First-principles data

At the r2SCAN+rVV10+SOC level, Ag incorporated on the Au sublattice (next to 2 Si) in Ba₂Au₃Si [Pmm2, orthorhombic] (1-in-12 replacement) (remark: doubtful: it includes the strain energy of another functional's geometry) shows a substitution energy of 0.89 eV.

According to rev-vdW-DF2, a neutral Nb antisite on the Hf site in Hf₂TiNbSi₈ [C222, orthorhombic] (36 atoms per supercell, pure elements as reference) (remark: doubtful: it includes the strain energy of another functional's geometry) has a formation energy E_f of 0.03 eV.

According to SevenNet-0 (machine-learned potential), LiCe₂O₃H(100) [Immm, orthorhombic] (5.2 Å thick) has a surface energy per unit area of 1.17 J m-2.

At the PET-OMAD-S (machine-learned potential) level, Cs3RbGe2Cl6Br2 [Amm2] shows a highest Gamma-point phonon wavenumber of the calculated cell of 243.9 cm⁻¹.

According to HSE06 hybrid DFT, a neutral Zr vacancy defect (site 1 of 2) in Zr₈ZnN₄ [P1̄, triclinic] (26-atom host supercell) has an electronic density of states near the Fermi level (within about 0.4 eV) of 0.464 states/eV per atom.

At the HSE06 hybrid DFT level, ZrIr₂Ni [P4/mmm, tetragonal] shows a B_0 of 258 GPa.

According to DFT (PBEsol), Ag₂SnS₂Te(100) [Cmc2₁, orthorhombic] (18.4 Å thick) has an IP of 5.11 eV.

According to HSE06 hybrid DFT, Te incorporated on the Sb sublattice in Ga₅As₃Sb₂ [Cm, monoclinic] (1-in-6 replacement) has a calculated largest spacing between adjacent energy levels near the Fermi level of 0.567 eV and a calculated occupied-unoccupied gap of 0.000 eV. In the lab, GaAs0.6Sb0.4 (alloy, F-43m) shows a band gap of 0.95 eV (298 K, E0 transition; flash-evaporated films and bulk samples, optical measurement).

According to TM, MnCr₃Al₄B₄ [Cm, monoclinic] (remark: doubtful: it includes the strain energy of another functional's geometry) has an energy of mixing ΔE_mix (reference states: MnAlB and CrAlB, both in space group Cmmm) of 1.542 meV atom⁻¹.

According to HISS, CaBi₂O₆(112̄0) [P3̄1m, trigonal] (8.3 Å thick) has a calculated band-gap energy of 3.05 eV.

According to PET-OMat-S (machine-learned potential), Cs₂BaCd₂Te₄ [C2/m, monoclinic] has a polycrystalline shear modulus in the Voigt-Reuss-Hill approximation of 8.09 GPa, an aggregate Young's modulus Y (VRH) of 20.25 GPa, a Poisson's ratio (Hill) of 0.251, a v_L (polycrystal) of 2.248 km/s, a speed of sound (shear waves, polycrystal) of 1.296 km/s and a Debye temperature from elastic wave velocities of 121.7 K.

At the r2SCAN meta-GGA level, HfNb₂IrO₈(010) [Cmmm, orthorhombic] (10.2 Å thick) (remark: doubtful: the run may have ended in a false, metastable or unconverged electronic or spin state) shows an electron work function of 4.52 eV.